First-principles data

Q: What does HSE06 give for NaSnF2Br (P21/m) (remark: doubtful: it includes the strain energy of another functional's geometry)?
A: The formation enthalpy is -2.1 eV per atom.

Task: estimate the optB88-vdW result for Mg8Au3Sn2 (Cmmm) (remark: doubtful: it includes the strain energy of another functional's geometry).
Answer: formation enthalpy -0.3 eV per atom

Q: What does PET-OMat-S (machine-learned potential) give for SrAsH (P21/m)?
A: The formation enthalpy is -0.7 eV per atom.

Q: What does LDA give for TaNbC2 (R3m) (remark: doubtful: it includes the strain energy of another functional's geometry)?
A: The formation enthalpy is -0.7 eV per atom.

Task: estimate the HSE06 result for LiMoOsAl (F-43m) (remark: doubtful: it includes the strain energy of another functional's geometry).
Answer: formation enthalpy -0.3 eV per atom

Q: What does PBEsol give for the silver lanthanum gallium oxide Ag3LaGa2O6 (C2/m)?
A: The formation enthalpy is -1.5 eV per atom.

Task: estimate the MACE-MPA-0+D3(BJ) (machine-learned potential) result for ordered Mg0.4Zn0.6S (C2).
Answer: formation enthalpy -1.1 eV per atom

Q: What does N12 give for the strontium calcium indium oxide Sr2CaIn4O9 (R32)?
A: The formation enthalpy is -1.9 eV per atom.

Q: What does PBEsol give for Hf4Ir4Co2Ni2AlGa3 (Fmm2)?
A: The formation enthalpy is -0.7 eV per atom.

Task: estimate the SG4 result for the calcium copper silicide Ca3Cu4Si2 (C2/m) (remark: doubtful: it includes the strain energy of another functional's geometry).
Answer: formation enthalpy -0.3 eV per atom

Task: estimate the PBEsol result for the Mo-Mn-V-Co compound Mo2MnV2Co (C2/m).
Answer: formation enthalpy -0.1 eV per atom

Task: estimate the rSCAN result for LaTlInBiSe4 (P2/m) (remark: doubtful: it includes the strain energy of another functional's geometry).
Answer: formation enthalpy -1.0 eV per atom

Task: estimate the PBEsol+D3(BJ) result for In3Ga2N2Sb3 (C2) (remark: doubtful: it includes the strain energy of another functional's geometry).
Answer: formation enthalpy 0.0 eV per atom

Task: estimate the r2SCAN result for the Pt-Ni-Cu compound PtNi2Cu3 (Cm) (remark: doubtful: a missing or small moment may come from starting with too little spin, or none).
Answer: formation enthalpy 0.0 eV per atom

Task: estimate the PBEsol result for Ba4Ca8Al3Pb (Cm).
Answer: formation enthalpy -0.2 eV per atom

Q: What does PET-MAD-S 1.6 (machine-learned potential) give for TiSb (titanium monoantimonide) (P213)?
A: The formation enthalpy is -0.5 eV per atom.
Measurements on TiSb (P63/mmc) find a formation enthalpy of -140.6 kJ/mol, or -0.7286 eV/atom (combustion calorimetry).

Task: estimate the PBEsol result for the Sc-Pd-Ni-Zn compound Sc4PdNi2Zn (R-3m).
Answer: formation enthalpy -0.5 eV per atom

Task: estimate the r2SCAN result for a sheet of MnAs2F12 (P-1) (layer number N = 1) (remark: doubtful: it includes the strain energy of another functional's geometry).
Answer: formation enthalpy -2.4 eV per atom

Q: What does r2SCAN give for ordered CrSn1.5Si0.5 (C2) (remark: not the ground state; doubtful: it relaxed to a cell whose proportions differ from the given one's by over 8%)?
A: The formation enthalpy is 0.3 eV per atom.

Task: estimate the HSE06 result for the calcium yttrium selenide Ca4YSe5 (I4/mmm) (remark: doubtful: it includes the strain energy of another functional's geometry).
Answer: formation enthalpy -2.1 eV per atom

Task: estimate the MS1 result for Sc5Al3N8 (P4mm) (remark: doubtful: it includes the strain energy of another functional's geometry).
Answer: formation enthalpy -1.6 eV per atom

Task: estimate the r2SCAN+SOC result for the Ir-Cu compound IrCu (C2/m) (remark: doubtful: it includes the strain energy of another functional's geometry).
Answer: formation enthalpy 0.1 eV per atom

Q: What does HSE06 give for HfCoPt2 (I4/mmm) (remark: doubtful: it includes the strain energy of another functional's geometry)?
A: The formation enthalpy is -1.0 eV per atom.

Task: estimate the r2SCAN+rVV10 result for Ca2MnRe3O16 (Cm).
Answer: formation enthalpy -2.0 eV per atom

Q: What does PBEsol give for the Pt-Al compound Pt5Al (P4/mmm)?
A: The formation enthalpy is -0.4 eV per atom.

Q: What does r2SCAN give for Cu3AgCd2Ge2Te8 (C2)?
A: The formation enthalpy is -0.2 eV per atom.

Q: What does MACE-MPA-0 (machine-learned potential) give for Sn2Pb2HgSe5 (Cm)?
A: The formation enthalpy is -0.4 eV per atom.

Task: estimate the r2SCAN result for NbVO5 (P21/m).
Answer: formation enthalpy -2.7 eV per atom

Task: estimate the PET-OMat-S (machine-learned potential) result for tolbachite (CuCl2) (C2/m) (remark: doubtful: it includes the strain energy of another functional's geometry).
Answer: formation enthalpy -0.7 eV per atom
In the lab, it shows a formation enthalpy of -220.1 kJ/mol (298 K).

Q: What does HSE06 give for Ge2SbTe4 (C2/m) (remark: doubtful: it includes the strain energy of another functional's geometry)?
A: The formation enthalpy is 0.0 eV per atom.

Q: What does MACE-MPA-0 (machine-learned potential) give for SiO2 (silicon(IV) oxide) (P212121)?
A: The formation enthalpy is -3.0 eV per atom.
Measurements on SiO2 (alpha, P3121) find a formation enthalpy of -910.94 kJ/mol (298 K).

Task: estimate the LDA result for the Ca-Mg-Cu compound CaMg5Cu2 (Immm) (remark: doubtful: it includes the strain energy of another functional's geometry).
Answer: formation enthalpy -0.1 eV per atom